Computed values

H3PO4-aided reaction of Si(NH2)(OH)2-N(SiH3)2 (SiN cluster model) with liquid water to break the Si-N bond, 3 further explicit waters, etchant at 1 mol/L, associative path
functional: ωB97M-V/SMD//B3LYP-D4
remark: this method missed its lab check
relative Gibbs energy of TS4 (Si-N bond breaking, 25 °C, separated reactants set to zero): -0.7 kJ mol⁻¹
G(product complex) − G(separated reactants) at 25 °C: -28.9 kJ mol⁻¹

attack of aqueous F⁻ on the oxide of SiGe (modeled by the GeF3-OSiH3 cluster) with rupture of the Ge–O bond, 3 further explicit waters, etchant at 1 mol/L, associative path
functional: PBE0-D3(BJ)/SMD//B3LYP-D4
remark: this method missed its lab check
relative Gibbs energy of TS4 (Ge-O bond breaking, 25 °C, separated reactants set to zero): -35.5 kJ mol⁻¹
G(product complex) − G(separated reactants) at 25 °C: -59.5 kJ mol⁻¹

Si-Si bond-breaking attack of HF2⁻(aq) on the SiHF2-SiH3 cluster model of silicon, 3 further explicit waters, etchant at 1 mol/L, associative path
functional: LC-ωPBE-D3(BJ)/SMD//B3LYP-D4
remark: this method missed its lab check; in ωB97M-V/SMD it lies below a neighboring minimum, so is no barrier from that side
free energy of TS4 (2 hydrogen transfers) relative to the isolated reactants at 25 °C: 36.3 kJ mol⁻¹

aqueous-phase Si–N bond cleavage by H2O in the silicon nitride model cluster Si(NHSiH3)(NH2)2-NH2, 3 further explicit waters, in pure water, associative path
functional: r²SCAN-D4/SMD//B3LYP-D4
remark: this method missed its lab check
relative Gibbs energy of TS4 (Si-N bond breaking, 25 °C, separated reactants set to zero): -14.9 kJ mol⁻¹
G(product complex) − G(separated reactants) at 25 °C: -64.5 kJ mol⁻¹

the aqueous cleavage of the Hf-O bond of Hf(OH)3-OTi(OH)3 (a cluster model of doped or mixed HfO2) by HF2⁻, 3 further explicit waters, etchant at 1 mol/L, a path on which the metal first binds the new group
functional: ωB97M-V/SMD//B3LYP-D4
remark: this method missed its lab check; includes the metal's uptake of water; the metal may hold too few waters; forms with a further bridge, which can be much lower, were left out
relative Gibbs energy of TS4 (Hf-O bond breaking, 25 °C, separated reactants set to zero): -54.9 kJ mol⁻¹
G(product complex) − G(separated reactants) at 25 °C: -91.9 kJ mol⁻¹

cleavage of the Si-N bond in Si(NHSiH3)2F-NHSiH3 (Si3N4 cluster model) by aqueous HF in the presence of HCl, 3 further explicit waters, etchant at 1 mol/L, its parts already together, associative path
functional: ωB97M-V/C-PCM//B3LYP-D4
remark: this method missed its lab check; in ωB97M-V/SMD it lies below a neighboring minimum, so is no barrier from that side
Gibbs free energy of the fourth transition state (H transfer) relative to the separated reactants at 25 °C: -36.0 kJ mol⁻¹

HF-aided reaction of Si(NH2)3-NHSiH3 (SiN cluster model) with liquid water to break the Si-N bond, 3 further explicit waters, etchant at 1 mol/L, associative path
functional: ωB97M-V/SMD//B3LYP-D4
remark: this method missed its lab check
relative Gibbs energy of TS4 (Si-N bond breaking, 25 °C, separated reactants set to zero): -11.2 kJ mol⁻¹
G(product complex) − G(separated reactants) at 25 °C: -84.7 kJ mol⁻¹

HF-induced splitting of Zr(OH)2F-OZr(OH)3 (ZrO2 model cluster) at its Zr–O bond with H3O⁺ as co-reactant under aqueous conditions, 3 further explicit waters, etchant at 1 mol/L, its parts already together, a path on which the metal first binds the new group
functional: ωB97M-V/SMD//B3LYP-D4
remark: this method missed its lab check; includes the metal's uptake of water; the metal may hold too few waters; forms with a further bridge, which can be much lower, were left out
relative Gibbs energy of TS4 (Zr-O bond breaking, 25 °C, separated reactants set to zero): -124.7 kJ mol⁻¹
G(product complex) − G(separated reactants) at 25 °C: -145.3 kJ mol⁻¹

the aqueous cleavage of the Si-Si bond of SiH2(OH)-SiF3 (a cluster model of silicon) by F⁻, 3 further explicit waters, etchant at 1 mol/L, associative path
functional: LC-ωPBE-D3(BJ)/SMD//B3LYP-D4
remark: this method missed its lab check
Gibbs energy of the fourth transition state relative to the separated reactants (Si-O forms and H transfer, 25 °C): 23.4 kJ/mol
G(product complex) − G(separated reactants) at 25 °C: -54.2 kJ mol⁻¹

the aqueous cleavage of the Si-N bond of Si(NH2)2(OH)-NHSiH3 (a cluster model of silicon nitride) by HF, 3 further explicit waters, etchant at 1 mol/L, associative path
functional: PBE0-D3(BJ)/SMD//B3LYP-D4
remark: this method missed its lab check
Gibbs free energy of TS4 (Si–F bond formation) relative to the separated reactants at 25 °C: -6.8 kJ mol⁻¹
G(INT4, adduct) − G(separated reactants) at 25 °C: -57.9 kJ mol⁻¹
free energy of intermediate 5 (adduct) at 25 °C with respect to the separated reactants: -17.9 kJ mol⁻¹
Gibbs energy of the sixth transition state relative to the separated reactants (H transfer, 25 °C): -13.4 kJ/mol
G(Int6, adduct) − G(separated reactants) at 25 °C: -10.8 kJ mol⁻¹
G(product complex) − G(separated reactants) at 25 °C: -79.6 kJ mol⁻¹

aqueous cleavage of the Si-O bond of SiF3-OSO2OH (a cluster model of SiO2 in sulfuric acid) by F⁻, 3 further explicit waters, etchant at 1 mol/L, associative path
functional: ωB97M-V/C-PCM//B3LYP-D4
remark: this method missed its lab check
relative Gibbs energy of TS4 (Si-O bond breaking, 25 °C, separated reactants set to zero): -104.5 kJ mol⁻¹
G(product complex) − G(separated reactants) at 25 °C: -140.4 kJ mol⁻¹

aqueous cleavage of the Sb-O bond of Sb(OH)2-OSb(OH)2 (a cluster model of the native oxide of a III-V compound of Sb) by water, 3 further explicit waters, in pure water, associative path
functional: r²SCAN-D4/SMD//B3LYP-D4
remark: this method missed its lab check; no saddle was found, so a constrained structure stands in for it
relative Gibbs energy of TS4 (Sb-O bond breaking, 25 °C, separated reactants set to zero): 16.5 kJ mol⁻¹

aqueous-phase reaction of H3PO4, aided by H3O⁺, with the silicon nitride model compound SiF3-NHSiH3 to break the Si–N bond, 3 further explicit waters, etchant at 1 mol/L, its parts already together, associative path
functional: ωB97M-V/SMD//B3LYP-D4
remark: this method missed its lab check
ΔG(TS4) vs. separated reactants (Si-N breaks, H transfer, 25 °C): 13.6 kJ mol⁻¹
G(product complex) − G(separated reactants) at 25 °C: -42.0 kJ mol⁻¹

aqueous cleavage of the Hf-N bond of Hf(NH2)3-NHHf(NH2)3 (a cluster model of a nitrogen-rich nitride of Hf) by HF2⁻, 3 further explicit waters, etchant at 1 mol/L, a path on which the metal first binds the new group
functional: ωB97M-V/C-PCM//B3LYP-D4
remark: this method missed its lab check; includes the metal's uptake of water; the metal may hold too few waters; forms with a further bridge, which can be much lower, were left out
relative Gibbs energy of TS4 (Hf-N bond breaking, 25 °C, separated reactants set to zero): -335.0 kJ mol⁻¹
G(product complex) − G(separated reactants) at 25 °C: -413.5 kJ mol⁻¹

the aqueous cleavage of the Si-N bond of SiF3-NHSiH3 (a cluster model of silicon nitride) by water (helped by H2SO4), 3 further explicit waters, etchant at 1 mol/L, its parts already together, associative path
functional: ωB97M-V/SMD//B3LYP-D4
remark: this method missed its lab check; in ωB97M-V/SMD it lies below a neighboring minimum, so is no barrier from that side
free energy of TS4 (2 hydrogen transfers) relative to the isolated reactants at 25 °C: -15.3 kJ mol⁻¹

the aqueous cleavage of the Si-O bond of SiF3-OAs(OH)2 (a cluster model of arsenic-doped oxide) by H3PO4, 3 further explicit waters, etchant at 1 mol/L, associative path
functional: LC-ωPBE-D3(BJ)/SMD//B3LYP-D4
remark: this method missed its lab check
relative Gibbs energy of TS4 (Si-O bond breaking, 25 °C, separated reactants set to zero): 43.4 kJ mol⁻¹
G(product complex) − G(separated reactants) at 25 °C: 22.7 kJ mol⁻¹

HF2⁻-induced splitting of Si(OH)F2-OSiH3 (SiO2 model cluster) at its Si–O bond under aqueous conditions, 6 further explicit waters, etchant at 1 mol/L, associative path
functional: ωB97M-V/SMD//B3LYP-D4
remark: this method missed its lab check
relative Gibbs energy of TS4 (Si-O bond breaking, 25 °C, separated reactants set to zero): 4.6 kJ mol⁻¹
G(product complex) − G(separated reactants) at 25 °C: -15.5 kJ mol⁻¹

breaking of the Si-N bond by HF2⁻(aq) in SiN_x modeled as the cluster Si(NH2)2(OH)-N(SiH3)2, 3 further explicit waters, etchant at 1 mol/L, associative path
functional: PBE0-D3(BJ)/SMD//B3LYP-D4
remark: this method missed its lab check
relative Gibbs energy of TS4 (Si-N bond breaking, 25 °C, separated reactants set to zero): 47.4 kJ mol⁻¹
G(product complex) − G(separated reactants) at 25 °C: -43.3 kJ mol⁻¹

the aqueous cleavage of the Si-O bond of Si(OPO(OH)2)(OSiH3)2-OSiH3 (a cluster model of SiO2) by water, 3 further explicit waters, in pure water, associative path
functional: PBE0-D3(BJ)/SMD//B3LYP-D4
remark: this method missed its lab check
relative Gibbs energy of TS4 (Si-O bond breaking, 25 °C, separated reactants set to zero): 41.3 kJ mol⁻¹
G(product complex) − G(separated reactants) at 25 °C: -11.7 kJ mol⁻¹

the aqueous cleavage of the Si-O bond of SiF3-OSiF3 (a cluster model of SiO2) by HF2⁻, 3 further explicit waters, etchant at 1 mol/L, associative path
functional: PBE0-D3(BJ)/SMD//B3LYP-D4
remark: this method missed its lab check
Gibbs energy of the fourth transition state relative to the separated reactants (Si-F forms and H transfer, 25 °C): -20.2 kJ/mol
G(INT4, adduct) − G(separated reactants) at 25 °C: -47.8 kJ mol⁻¹
Gibbs energy of the fifth transition state relative to the separated reactants (Si-O breaks and H transfer, 25 °C): -36.4 kJ/mol
G(product complex) − G(separated reactants) at 25 °C: -55.0 kJ mol⁻¹

the aqueous cleavage of the Si-O bond of Si(OH)3-OGe(OH)3 (a cluster model of SiGe's oxide) by water (helped by H3PO4), 3 further explicit waters, etchant at 1 mol/L, associative path
functional: ωB97M-V/C-PCM//B3LYP-D4
remark: this method missed its lab check
relative Gibbs energy of TS4 (Si-O bond breaking, 25 °C, separated reactants set to zero): 85.0 kJ mol⁻¹
G(product complex) − G(separated reactants) at 25 °C: 27.2 kJ mol⁻¹